First-principles data

| Formula | Case | Theory | Remark | Result |
|---|---|---|---|---|
| baddeleyite (zirconium dioxide) | Ge at the Zr position (Ge_Zr), net charge 0 e | r2SCAN | - | average Bader charge of 4 O atoms 1.9 Å from the defect center -1.31 e; Bader atomic charge at a single O site (distance to defect centre: 2.0 Å) -1.33 e; Bader atomic charge at a single O site (distance to defect centre: 2.2 Å) -1.33 e; Bader atomic charge at a single O site (distance to defect centre: 2.9 Å) -1.30 e; Bader atomic charge at a single Zr site (distance to defect centre: 3.2 Å) 2.66 e; Bader atomic charge at a single Zr site (distance to defect centre: 3.3 Å) 2.67 e |
| α-quartz silica | Ge-P pair (Ge_Si–P_Si), net charge +1 e | r2SCAN | - | Bader atomic charge at a single O site (distance to defect centre: 2.9 Å) -1.44 e; Bader atomic charge at a single Si site (distance to defect centre: 3.4 Å) 3.26 e; Bader atomic charge at a single Si site (distance to defect centre: 3.5 Å) 3.26 e; average Bader charge of 2 Si atoms 3.8 Å from the defect center 3.25 e; Bader atomic charge at a single Si site (distance to defect centre: 4.1 Å) 3.26 e; Bader atomic charge at a single Si site (distance to defect centre: 4.4 Å) 3.25 e |
| adsorbate-free Ir(111) | O atom (in CO; bonded to C) of reacted COS (split into CO (on Ir) and S (on Ir)), adsorbed at an areal density of 0.98/nm² | r²SCAN on r²SCAN+rVV10 geometries | other products may be lower | net Bader charge of the oxygen atom in the ground state -1.12 e; Bader charge on core-ionised O, counting the hole's positive charge -0.70 e; increase in the adsorbate's Bader electron population with the core hole (an overestimate of the charge transfer) 0.92 |
| monoclinic hafnia | N-H pair (N_O–H_i), charge +2, on the O site with 3 Hf at 2.04 to 2.14 Å, atom: O with 1 N at 1.49 Å and 3 Hf at 2.21 to 2.26 Å, 1.5 Å from the defect | r2SCAN | - | net Bader charge on O in the ground state -0.91 e; Δq_Bader(O) relative to the pristine bulk 0.38 e |